Computed values

At the r²SCAN on HSE06 geometries level, the Zr-N pair (Zr_Hf–N_i) in monoclinic HfO2 (charge +2, spin 1/2, about C1 symmetry, nucleus: Hf with 7 O at 2.03 to 2.43 Å, 3.28 Å from the atom with the most spin) (remark: the isotropic part lacks core polarization) shows an isotropic ¹⁷⁷Hf hyperfine coupling a of 11.2 MHz and an axial ¹⁷⁷Hf hyperfine coupling b (A∥ = a + 2b) of 1.22 MHz.